First-principles data

BaZrF6 (Fm-3m) / r²SCAN / bulk modulus B 43 GPa